* YNb2Fe2 [I4/mmm, tetragonal]: r2SCAN states at the Fermi level per eV per atom of its element (Y 4d) 0.31, states at the Fermi level per eV per atom of its element (Nb 4d) 0.40, states at the Fermi level per eV per atom of its element (Fe 3d) 0.60
* Pd2OF3 [Pm]: r2SCAN states at the Fermi level per eV per atom of its element (Pd 4d) 0.16, states at the Fermi level per eV per atom of its element (O 2p) 0.17, states at the Fermi level per eV per atom of its element (F 2p) 0.026
* Ba2GdO4 [I4/mmm, tetragonal]: r2SCAN states at the Fermi level per eV per atom of its element (Ba 5d) 0.093, states at the Fermi level per eV per atom of its element (Gd 5d) 0.029, states at the Fermi level per eV per atom of its element (Gd 4f) 0.49, states at the Fermi level per eV per atom of its element (O 2p) 0.90
* Sr2MgIn3Ga4 [P-4m2, tetragonal]: r2SCAN states at the Fermi level per eV per atom of its element (Sr 4d) 0.24, states at the Fermi level per eV per atom of its element (In 5s) 0.020, states at the Fermi level per eV per atom of its element (In 5p) 0.15, states at the Fermi level per eV per atom of its element (Ga 4s) 0.059, states at the Fermi level per eV per atom of its element (Ga 4p) 0.31
* Ba2Pt4InSb3 [P-4m2, tetragonal]: r2SCAN states at the Fermi level per eV per atom of its element (Ba 5d) 0.56, states at the Fermi level per eV per atom of its element (Pt 5d) 0.38, states at the Fermi level per eV per atom of its element (In 5s) 0.10, states at the Fermi level per eV per atom of its element (In 5p) 0.61, states at the Fermi level per eV per atom of its element (Sb 5s) 0.057, states at the Fermi level per eV per atom of its element (Sb 5p) 0.49
* CaNi2Al3 [P6/mmm]: r2SCAN states at the Fermi level per eV per atom of its element (Ca 3d) 0.56, states at the Fermi level per eV per atom of its element (Ni 3d) 0.69, states at the Fermi level per eV per atom of its element (Al 3p) 0.49
* Ca3Ru2O7 [Cmc21]: r2SCAN states at the Fermi level per eV per atom of its element (Ca 3d) 0.029, states at the Fermi level per eV per atom of its element (Ru 4d) 1.21, states at the Fermi level per eV per atom of its element (O 2p) 0.14
* Y2CO [R-3m, rhombohedral]: r2SCAN states at the Fermi level per eV per atom of its element (Y 4d) 0.015, states at the Fermi level per eV per atom of its element (C 2p) 0.045, states at the Fermi level per eV per atom of its element (O 2p) 0.007
* Nd2Rh2In [P4/mbm, tetragonal]: r2SCAN states at the Fermi level per eV per atom of its element (Nd 5d) 0.57, states at the Fermi level per eV per atom of its element (Rh 4d) 0.51, states at the Fermi level per eV per atom of its element (In 5s) 0.060, states at the Fermi level per eV per atom of its element (In 5p) 0.39
* ScCuGa [Pnma]: r2SCAN states at the Fermi level per eV per atom of its element (Sc 3d) 0.66, states at the Fermi level per eV per atom of its element (Cu 3d) 0.11, states at the Fermi level per eV per atom of its element (Ga 4s) 0.014, states at the Fermi level per eV per atom of its element (Ga 4p) 0.38
* HoSb [Fm-3m]: r2SCAN+rVV10 states at the Fermi level per eV per atom of its element (Ho 5d) 0.13, states at the Fermi level per eV per atom of its element (Sb 5s) 0.00, states at the Fermi level per eV per atom of its element (Sb 5p) 0.089
* Ce2ReAl3 [P63/mmc]: r2SCAN states at the Fermi level per eV per atom of its element (Ce 5d) 0.38, states at the Fermi level per eV per atom of its element (Ce 4f) 1.26, states at the Fermi level per eV per atom of its element (Re 5d) 0.38, states at the Fermi level per eV per atom of its element (Al 3p) 0.12
* La2Ag6In [P-3m1]: r2SCAN states at the Fermi level per eV per atom of its element (La 5d) 1.08, states at the Fermi level per eV per atom of its element (La 4f) 0.10, states at the Fermi level per eV per atom of its element (Ag 4d) 0.045, states at the Fermi level per eV per atom of its element (In 5s) 0.065, states at the Fermi level per eV per atom of its element (In 5p) 0.45
* La2Bi2O7 [Fd-3m, cubic]: r2SCAN states at the Fermi level per eV per atom of its element (La 5d) 0.073, states at the Fermi level per eV per atom of its element (La 4f) 0.067, states at the Fermi level per eV per atom of its element (Bi 6s) 0.72, states at the Fermi level per eV per atom of its element (Bi 6p) 0.061, states at the Fermi level per eV per atom of its element (O 2p) 0.48
* PtAuTe4 [C2/m, monoclinic]: r2SCAN+rVV10 states at the Fermi level per eV per atom of its element (Pt 5d) 0.22, states at the Fermi level per eV per atom of its element (Au 5d) 0.17, states at the Fermi level per eV per atom of its element (Te 5s) 0.022, states at the Fermi level per eV per atom of its element (Te 5p) 0.38
* ScMnB4 [P6/mmm, hexagonal]: r2SCAN states at the Fermi level per eV per atom of its element (Sc 3d) 0.36, states at the Fermi level per eV per atom of its element (Mn 3d) 0.65, states at the Fermi level per eV per atom of its element (B 2p) 0.15
* ZrZn7 [P4/mmm, tetragonal]: r2SCAN states at the Fermi level per eV per atom of its element (Zr 4d) 0.84, states at the Fermi level per eV per atom of its element (Zn 3d) 0.008
* Sr2Ag3Ga2 [Cmcm, orthorhombic]: r2SCAN states at the Fermi level per eV per atom of its element (Sr 4d) 0.50, states at the Fermi level per eV per atom of its element (Ag 4d) 0.040, states at the Fermi level per eV per atom of its element (Ga 4s) 0.059, states at the Fermi level per eV per atom of its element (Ga 4p) 0.46
* RhZn13 [C2/m, monoclinic]: r2SCAN states at the Fermi level per eV per atom of its element (Rh 4d) 0.24, states at the Fermi level per eV per atom of its element (Zn 3d) 0.005
* Mg6Ni [P-1]: r2SCAN states at the Fermi level per eV per atom of its element (Ni 3d) 0.41
* Cu6Zn8Ga [R-3]: r2SCAN states at the Fermi level per eV per atom of its element (Cu 3d) 0.073, states at the Fermi level per eV per atom of its element (Zn 3d) 0.008, states at the Fermi level per eV per atom of its element (Ga 4s) 0.065, states at the Fermi level per eV per atom of its element (Ga 4p) 0.52
* Mg6Ag10In [P-31m, trigonal]: r2SCAN states at the Fermi level per eV per atom of its element (Ag 4d) 0.035, states at the Fermi level per eV per atom of its element (In 5s) 0.071, states at the Fermi level per eV per atom of its element (In 5p) 0.80
* Hf6N [P-31c, trigonal]: r2SCAN states at the Fermi level per eV per atom of its element (Hf 5d) 0.68, states at the Fermi level per eV per atom of its element (N 2p) 0.059
* TmPdIn [P-62m]: r2SCAN states at the Fermi level per eV per atom of its element (Tm 5d) 0.94, states at the Fermi level per eV per atom of its element (Pd 4d) 0.16, states at the Fermi level per eV per atom of its element (In 5s) 0.026, states at the Fermi level per eV per atom of its element (In 5p) 0.70
* Li3Mg4Cu [P4/mmm, tetragonal]: r2SCAN states at the Fermi level per eV per atom of its element (Cu 3d) 0.050
* TaNi7As2 [I4/mmm]: r2SCAN states at the Fermi level per eV per atom of its element (Ta 5d) 0.85, states at the Fermi level per eV per atom of its element (Ni 3d) 0.44, states at the Fermi level per eV per atom of its element (As 4s) 0.038, states at the Fermi level per eV per atom of its element (As 4p) 0.35
* SrGeN [P4/nmm, tetragonal]: r2SCAN states at the Fermi level per eV per atom of its element (Sr 4d) 0.075, states at the Fermi level per eV per atom of its element (Ge 4s) 0.036, states at the Fermi level per eV per atom of its element (Ge 4p) 0.31, states at the Fermi level per eV per atom of its element (N 2p) 0.17
* TlCu2MnS4 [I-42m, tetragonal]: r2SCAN states at the Fermi level per eV per atom of its element (Tl 6s) 0.015, states at the Fermi level per eV per atom of its element (Tl 6p) 0.037, states at the Fermi level per eV per atom of its element (Cu 3d) 0.48, states at the Fermi level per eV per atom of its element (Mn 3d) 0.33, states at the Fermi level per eV per atom of its element (S 3p) 0.36
* Rh2Pt6Sn [P42/mnm, tetragonal]: r2SCAN states at the Fermi level per eV per atom of its element (Rh 4d) 1.42, states at the Fermi level per eV per atom of its element (Pt 5d) 0.87, states at the Fermi level per eV per atom of its element (Sn 5s) 0.069, states at the Fermi level per eV per atom of its element (Sn 5p) 0.11
* TaNi4Pd [F-43m, cubic]: r2SCAN states at the Fermi level per eV per atom of its element (Ta 5d) 0.31, states at the Fermi level per eV per atom of its element (Ni 3d) 0.60, states at the Fermi level per eV per atom of its element (Pd 4d) 0.13
* Hf5In2 [C2/m, monoclinic]: r2SCAN states at the Fermi level per eV per atom of its element (Hf 5d) 0.98, states at the Fermi level per eV per atom of its element (In 5s) 0.032, states at the Fermi level per eV per atom of its element (In 5p) 0.25
* LiYbBi [P63mc, hexagonal]: r2SCAN+rVV10 states at the Fermi level per eV per atom of its element (Yb 5d) 0.13, states at the Fermi level per eV per atom of its element (Yb 4f) 0.49, states at the Fermi level per eV per atom of its element (Bi 6s) 0.002, states at the Fermi level per eV per atom of its element (Bi 6p) 0.038